First-principles data

[DFT (r2SCAN)] Al2 In3 P1 Sb4 (C2), (001) biaxial strain, ε∥ = +3%, ε⊥ = 0: electron band mass = 0.04 mₑ
[mBJ] Be1 Ga2 N4 Si1 (I4̄2m): electron band mass = 0.34 mₑ